Calculated properties

We ran r2SCAN meta-GGA on CuPt2Rh3 (C2/m, #12) and found that its Rh 4d orbital occupancy per atom is 8.2, its centroid of the occupied Rh 4d PDOS (EF = 0) is -2.97 eV, its Pt 5d orbital occupancy per atom is 9.0, its centroid of the occupied Pt 5d PDOS (EF = 0) is -3.49 eV, its Cu 3d orbital occupancy per atom is 9.7 and its centroid of the occupied Cu 3d PDOS (EF = 0) is -2.56 eV.
When La7Ru2Au2 (Imm2) is calculated with r2SCAN meta-GGA, the La 5d orbital occupancy per atom is 2.2, the centroid of the occupied La 5d PDOS (EF = 0) is -1.60 eV, the La 4f orbital occupancy per atom is 0.2, the centroid of the occupied La 4f PDOS (EF = 0) is -1.55 eV, the Ru 4d orbital occupancy per atom is 7.4 and the centroid of the occupied Ru 4d PDOS (EF = 0) is -1.95 eV.
We ran r²SCAN+rVV10 on ordered W0.75Mo0.25Te0.5Se1.5 (P3m1, #156) and found that its W 5d orbital occupancy per atom is 5.1, its centre of gravity of the occupied W 5d states with respect to the top of the valence band is -3.08 eV, its Mo 4d orbital occupancy per atom is 5.2, its centre of gravity of the occupied Mo 4d states with respect to the top of the valence band is -3.29 eV, its Te 5s orbital occupancy per atom is 1.8 and its centre of gravity of the occupied Te 5s states with respect to the top of the valence band is -11.36 eV.
We ran r²SCAN+rVV10 on C16H10Cl4O6Zn (P-1, #2) and found that its Zn 3d orbital occupancy per atom is 9.9, its centre of gravity of the occupied Zn 3d states with respect to the top of the valence band is -5.85 eV, its H 1s orbital occupancy per atom is 0.7, its centre of gravity of the occupied H 1s states with respect to the top of the valence band is -6.23 eV, its C 2p orbital occupancy per atom is 2.5 and its centre of gravity of the occupied C 2p states with respect to the top of the valence band is -5.65 eV.
We ran r2SCAN meta-GGA on NaTl3Nb4O17P2 (Ama2, #40) and found that its P 3p orbital occupancy per atom is 1.0, its centre of gravity of the occupied P 3p states with respect to the top of the valence band is -5.03 eV, its O 2p orbital occupancy per atom is 4.9 and its centre of gravity of the occupied O 2p states with respect to the top of the valence band is -2.46 eV.
When CsPdCr2O8 (P-3) is calculated with r2SCAN meta-GGA, the Cs 5p orbital occupancy per atom is 5.9, the centre of gravity of the occupied Cs 5p states with respect to the top of the valence band is -6.60 eV, the Pd 4d orbital occupancy per atom is 7.9, the centre of gravity of the occupied Pd 4d states with respect to the top of the valence band is -3.62 eV, the Cr 3d orbital occupancy per atom is 3.9 and the centre of gravity of the occupied Cr 3d states with respect to the top of the valence band is -4.65 eV.
We ran r2SCAN meta-GGA on TiV2Ru3 (P4/mmm) and found that its Ti 3d orbital occupancy per atom is 2.8, its centroid of the occupied Ti 3d PDOS (EF = 0) is -3.01 eV, its V 3d orbital occupancy per atom is 3.8, its centroid of the occupied V 3d PDOS (EF = 0) is -2.75 eV, its Ru 4d orbital occupancy per atom is 7.3 and its centroid of the occupied Ru 4d PDOS (EF = 0) is -3.49 eV.
When Sn6Fe6Ho (Immm, #71) is calculated with r2SCAN meta-GGA, the Ho 5d orbital occupancy per atom is 2.6, the centroid of the occupied Ho 5d PDOS (EF = 0) is -2.95 eV, the Fe 3d orbital occupancy per atom is 6.8, the centroid of the occupied Fe 3d PDOS (EF = 0) is -2.88 eV, the Sn 5s orbital occupancy per atom is 1.4 and the centroid of the occupied Sn 5s PDOS (EF = 0) is -8.10 eV.
When Au6Cu5Mn (P2/m, #10) is calculated with r2SCAN meta-GGA, the Mn 3d orbital occupancy per atom is 5.5, the centroid of the occupied Mn 3d PDOS (EF = 0) is -3.54 eV, the Cu 3d orbital occupancy per atom is 9.8, the centroid of the occupied Cu 3d PDOS (EF = 0) is -2.53 eV, the Au 5d orbital occupancy per atom is 9.7 and the centroid of the occupied Au 5d PDOS (EF = 0) is -4.94 eV.
When ZnAuCuPt (Pmmm, #47) is calculated with r2SCAN meta-GGA, the Zn 3d orbital occupancy per atom is 10 and the centroid of the occupied Zn 3d PDOS (EF = 0) is -7.58 eV.
We ran r2SCAN meta-GGA on MnW2Ti2 (I4/mmm, #139) and found that its Ti 3d orbital occupancy per atom is 2.9, its centroid of the occupied Ti 3d PDOS (EF = 0) is -1.59 eV, its W 5d orbital occupancy per atom is 5.1, its centroid of the occupied W 5d PDOS (EF = 0) is -2.26 eV, its Mn 3d orbital occupancy per atom is 5.7 and its centroid of the occupied Mn 3d PDOS (EF = 0) is -2.30 eV.
When Al2GaCuSc4 (R-3m, #166) is calculated with r2SCAN meta-GGA, the Ga 4p orbital occupancy per atom is 2.5, the centroid of the occupied Ga 4p PDOS (EF = 0) is -2.74 eV, the Al 3p orbital occupancy per atom is 2.6 and the centroid of the occupied Al 3p PDOS (EF = 0) is -2.32 eV.
When B2 ScAg (Pm-3m) is calculated with r2SCAN meta-GGA, the Sc 3d orbital occupancy per atom is 1.8, the centroid of the occupied Sc 3d PDOS (EF = 0) is -1.76 eV, the Ag 4d orbital occupancy per atom is 9.7 and the centroid of the occupied Ag 4d PDOS (EF = 0) is -5.36 eV.
We ran r²SCAN+rVV10 on Rb3In2Bi3 (Cmcm) and found that its Rb 4p orbital occupancy per atom is 6.0, its centroid of the occupied Rb 4p PDOS (EF = 0) is -12.40 eV, its In 5s orbital occupancy per atom is 1.3, its centroid of the occupied In 5s PDOS (EF = 0) is -5.46 eV, its In 5p orbital occupancy per atom is 1.9 and its Bi 6s orbital occupancy per atom is 1.7.
When Ga3Ag2Y3 (Cmcm, #63) is calculated with r2SCAN meta-GGA, the Y 4d orbital occupancy per atom is 2.0, the centroid of the occupied Y 4d PDOS (EF = 0) is -1.98 eV, the Ag 4d orbital occupancy per atom is 9.7, the centroid of the occupied Ag 4d PDOS (EF = 0) is -5.30 eV, the Ga 4s orbital occupancy per atom is 1.2 and the centroid of the occupied Ga 4s PDOS (EF = 0) is -6.40 eV.
We ran r2SCAN meta-GGA on Hf2MoO4(PO4)2 (Pbcn) and found that its Hf 5d orbital occupancy per atom is 1.7, its centre of gravity of the occupied Hf 5d states with respect to the top of the valence band is -3.66 eV, its Mo 4d orbital occupancy per atom is 3.4, its centre of gravity of the occupied Mo 4d states with respect to the top of the valence band is -4.18 eV, its P 3p orbital occupancy per atom is 1.0 and its centre of gravity of the occupied P 3p states with respect to the top of the valence band is -4.93 eV.